formula  space group  theory  formation energy [eV/atom]
Mo6Pt7  R-3m  r²SCAN  0.02